First-principles data

Compound  System  Theory  Remark  Average interfacial W-C bond length (added atoms to substrate) [angstrom]  Average interfacial W-Si bond length (added atoms to substrate) [angstrom]
bcc W(110) under a thin melt-quenched SiC layer  layer of 44 atoms per nm², mean of 2 samples, 114 Å² surface cell  DFT (r2SCAN)  a learned potential made the layer  2.26  2.67